We ran PBE0-D3(BJ)//ωB97X-D3(BJ) on the post-reaction complex for the gas-phase ligand metathesis GaF3 + SnCl4 → GaClF2 + SnCl3F (singlet state) (remark: not checked against measurements) and found that its H(298 K) − ΣH(free reactants, 298 K) is -100.6 kJ mol⁻¹. When a Ga atom (neighbours O at 1.83, 1.87 and 1.96 Å; H at 1.53 Å; nearest metal In at 3.04 Å; 1.53 Å from the defect) at an O vacancy holding two H (charge 0; as two H on metals; the missing O was bonded to 2 In and 2 Ga; nearest metals Ga at 1.8 Å, In at 2.3 Å, Ga at 2.5 Å, In at 2.6 Å and Ga at 3.5 Å) in non-crystalline In-Ga oxide of metal composition In:Ga = 3:1 is calculated with LAK ΔSCF on r2SCAN geometries (remark: not checked against measurements; a learned potential made the glass), the Ga 2p core-level binding energy shift relative to the Ga average in the defect-free film is -0.37 eV.